r2SCAN's bands fitted to HSE06's (with spin-orbit coupling) gives Li<sub>4</sub>CaBi<sub>2</sub> (R-3m) a band gap E<sub>g</sub> used in the calculation (HSE06 including spin–orbit interaction, overlap counted as negative) of 0.36 eV. r2SCAN's bands fitted to HSE06's (with spin-orbit coupling) gives Li<sub>4</sub>SrP<sub>2</sub> (R-3m) (temperature: 600, bands: hse06, doping: 20) a band gap E<sub>g</sub> used in the calculation (HSE06 including spin–orbit interaction, overlap counted as negative) of 1.63 eV. r2SCAN's bands fitted to HSE06's (with spin-orbit coupling) gives Au<sub>3</sub>NbTe<sub>4</sub> (P-43m) (temperature: 300, bands: hse06, doping: 19) a band gap E<sub>g</sub> used in the calculation (HSE06 including spin–orbit interaction, overlap counted as negative) of 1.50 eV. r2SCAN's bands fitted to HSE06's (with spin-orbit coupling) gives cubic double perovskite barium yttrium niobate (temperature: 600, bands: hse06, doping: 21) a band gap E<sub>g</sub> used in the calculation (HSE06 including spin–orbit interaction, overlap counted as negative) of 4.48 eV.